[r²SCAN] orthorhombic Y2(CN2)NBr (Cmmm): Y 4d PDOS per atom integrated over occupied states = 1.4, centre of gravity of the occupied Y 4d states with respect to the top of the valence band = -2.92 eV, C 2p PDOS per atom integrated over occupied states = 1.9, centre of gravity of the occupied C 2p states with respect to the top of the valence band = -6.15 eV, N 2p PDOS per atom integrated over occupied states = 4.0, centre of gravity of the occupied N 2p states with respect to the top of the valence band = -3.40 eV
[r²SCAN] BaP8 (P-1): me* at 39° from the (100) plane normal = 0.50 m₀, electron effective mass me* (39° off the b-axis) = 0.84 m₀, electron effective mass at 42° from the normal to the ac plane = 0.93 m₀
[r²SCAN] Hf5MnSn2 (I4/mcm), 119Sn Mössbauer spectrum: δ(Sn) relative to CaSnO3 or SnO2 = 1.62 mm/s, quadrupole splitting (QS) at the Sn site = -1.35 mm/s, electric field gradient (EFG) Vzz at tin nuclei = 14.7 ×10²¹ V/m², (Vxx − Vyy)/Vzz at the Sn site = 0.82
[r²SCAN] RhAu2Zn4 (I4/mmm): shear modulus G = 21.9 GPa, tensile modulus = 61.8 GPa, Poisson ratio (ν) = 0.41, theoretical density = 11.2 g cm⁻³, bulk modulus = 120 GPa, universal elastic anisotropy (AU) = 5.8
[r²SCAN] triclinic RuGe4P4 (P1): shear modulus G = 84.1 GPa, tensile modulus = 202 GPa, Poisson ratio (ν) = 0.20, theoretical density = 5.24 g cm⁻³, bulk modulus = 113 GPa, universal elastic anisotropy (AU) = 0.52
[r²SCAN] hexagonal BaZnGe (P63/mmc): optical reflectivity R at 450 nm = 34 %, optical reflectivity R at 550 nm = 38 %, optical reflectivity R at 633 nm = 47 %, optical reflectivity R at 650 nm = 47 %
[r²SCAN] orthorhombic CoRh2Se2 (Ibam): N(EF) = 0.44 per eV per atom
[r²SCAN+U] monoclinic La2MnO6 (C2/c): me* (DOS) = 9.3 m₀, effective DOS Nc (T = 300 K) = 7.1e+20 cm^-3, splitting between the lowest CB and the next like-spin CB = 0.00 eV, hole effective mass mp* = 3.2 m₀, density of states effective mass of holes = 3.7 m₀, Nv at room temperature = 1.8e+20 cm^-3
[r²SCAN] Nb2WMn (Fm-3m): calculated band gap including spin-orbit coupling = 0.00 eV
[HSE06] monoclinic Hf2Rh2SbAs (Pm): calculated band gap = 1.34 eV
[r²SCAN] LaMgIrO6 (P312): interband part of Im ε(ω) at a photon energy of 3 eV = 2.7, interband part of Im ε(ω) at a photon energy of 5 eV = 0.26
[r²SCAN] tetragonal La5Au4Ga (P4/mmm): intraband plasma frequency = 4.02 eV, Fermi velocity vF (rms) = 4.98 ×10⁵ m/s, electrical resistivity times electron MFP = 16.6 ×10⁻¹⁶ Ω m², minimum unscreened plasma frequency = 3.35 eV, maximum Drude plasma frequency = 4.31 eV, figure of merit ρλ along the optimal transport axis = 15.0 ×10⁻¹⁶ Ω m²